Simulation summary

Within a mean-field microkinetic model on optB88-vdW//rev-vdW-DF2 (worse than guessing on published processes), thermal ALD of Ir on Ir(111) from Ir(C2H4)2(acac), then chd (doses: 10 Pa for 2 s then 100 Pa for 10 s, with 5 s purges, acac: acetylacetonate, chd: 1,3-cyclohexadiene) (remark: this model missed its lab check; the model has no sink for the precursor's carbon, so any that stays limits growth; no growth of Ir, with solid C favoured; that may be false, as this functional puts deposition too far uphill; a gap in growth may be false, as a full layer can jam in the model) is found to have a net Ir GPC at 200 °C of 0.024 atoms/nm² and a net Ir GPC at 300 °C of 0.00 atoms/nm².